With r2SCAN+rVV10, we obtain for RbNdS$_{2}$(0001) [R$\bar{3}$m] on Ba$_{2}$ZnN$_{2}$(110) [I4/mmm] a work of separation W$_{sep}$ of 0.21 J/m², a minimum atom–atom distance between film and substrate of 3.14 Å and an interface dipole of -0.56 eV.
Calculations on MgO(100) [Fm$\bar{3}$m] on CuNbO$_{3}$(110) [C2/m] with r2SCAN+rVV10 yield a work of separation W$_{sep}$ of 0.82 J/m², a minimum atom–atom distance between film and substrate of 2.17 Å and an interface dipole of -1.66 eV.
Calculations on TaSb$_{2}$(001) [C2/m] on NiSi$_{2}$(110) [Fm$\bar{3}$m] with r2SCAN+rVV10 yield a work of separation W$_{sep}$ of 2.79 J/m², a minimum atom–atom distance between film and substrate of 2.56 Å and a CPD of -0.91 eV.
Calculations on Cu(001) on top of ilmenite-type MgTiO$_{3}$(0001) with r2SCAN+rVV10 (remark: this method failed a lab check: a work of adhesion's change between two substrates) yield a work of separation W$_{sep}$ of 0.92 J/m², an adhesion work (no more than twice the surface energy of the metal) of 0.92 J/m² and a contact angle of 123 deg.
With r2SCAN+rVV10, we obtain for P42/mnm ZnF2(101) on I4/mmm Bi2O2Se(112) a work of separation W$_{sep}$ of 0.39 J/m², a minimum atom–atom distance between film and substrate of 2.53 Å and an interface dipole of 1.02 eV.
Calculations on Pt(111) on top of MnP-type NiSi(011) with r2SCAN+rVV10 (remark: this method failed its lab check) yield a work of separation W$_{sep}$ of 4.05 J/m², an adhesion work (no more than twice the surface energy of the metal) of 4.05 J/m² and a contact angle of 22 deg.
With r2SCAN+rVV10, we obtain for In(001) [I4/mmm] on Ca$_{2}$GeO$_{4}$(100) [Pnma] (remark: this method failed a lab check: work of separation) a work of separation W$_{sep}$ of 0.68 J/m².
Calculations on Ag$_{2}$F(01$\bar{1}$1) [P$\bar{3}$m1] on BN(110) [F$\bar{4}$3m] with r2SCAN+rVV10 (remark: this method failed a lab check: work of separation) yield a work of separation W$_{sep}$ of 0.96 J/m².